DFT results

Formula, System, Method, Remark, Result
clean (110) facet of NiAl, "ordered monolayer of the thiol C7H8S (R-SH → RS* + ½ H2, R = benzyl), 2-molecule cell, 4.33 molecules/nm²", BEEF-vdW on rev-vdW-DF2 geometries, not checked against measurements, SAM formation energy per molecule vs the unfunctionalized surface and gas-phase precursor (negative if exothermic) -1.18 eV; φ (uncoated substrate) 4.89 eV
clean (10-10) facet of AlN, "ordered monolayer of the carboxylic acid C12H25NO2 (R-COOH → RCOO* + H*, R = 11-aminoundecyl, H* on a surface anion), 2-molecule cell, 4.32 molecules/nm²", rev-vdW-DF2, not checked against measurements, SAM formation energy per molecule vs the unfunctionalized surface and gas-phase precursor (negative if exothermic) -4.85 eV; energy change per unit area on reaction of the gas with the uncoated surface (negative if energy is released) -20.9 eV/nm²
bare anatase TiO2(101) slab, "ordered monolayer of the thiol C6H5F9S (R-SH → RS* + H*, R = 1H,1H,2H,2H-perfluorohexyl, H* on a surface anion), 1-molecule cell, 2.58 molecules/nm²", BEEF-vdW on rev-vdW-DF2 geometries, "not checked against measurements; protons moved, so the layer isn't quite the equation's product", SAM formation energy per molecule vs the unfunctionalized surface and gas-phase precursor (negative if exothermic) -1.05 eV
"hydroxylated monoclinic HfO2(-111), with 2.3 terminal OH and 2.3 bridging OH per nm²", "ordered monolayer of the silanetriol C10H7F17O3Si (O-H* + R-Si(OH)3 → O-Si(OH)2R* + H2O, R = 1H,1H,2H,2H-perfluorodecyl), 2.29 molecules per nm², 1 per cell", rev-vdW-DF2, "not checked against measurements; the silanes aren't cross-linked; protons moved, so the layer isn't quite the equation's product; includes a rearrangement of the surface", SAM formation energy per molecule vs the unfunctionalized surface and gas-phase precursor (negative if exothermic) -2.06 eV; energy change per unit area on reaction of the gas with the uncoated surface (negative if energy is released) -4.7 eV/nm²